DFT results

With r2SCAN on HSE06 geometries, we obtain for a substitutional Ni dopant in c-Si (charge -1, spin 1/2, about Cs symmetry, nucleus: Si with 4 Si at 2.35 to 2.36 Å, 3.85 Å from the atom with the most spin, mean of 2 alike) (remark: not the lowest state that a search found; the ground state is unsure) a site spin magnetisation (Voronoi-cell integration) of 0.036 electrons.